Simulation summary

Mg2Hg3Te5 (Imm2) | GGA-PBEsol | volume 34 Å³/atom
Fe5B2Si (I4/mcm), +0.75% uniaxial strain along [001] | GGA-PBE | volume 10 Å³/atom
ordered Ta$_{0.25}$Nb$_{0.75}$P (Pmm2), biaxially strained by +1.2% in the (010) plane | r²SCAN | volume 16 Å³/atom
ordered ZnSe$_{0.5}$Te$_{0.5}$ (R3m), at 3 gigapascals | PET-OMAD-S (machine-learned potential) | volume 24 Å³/atom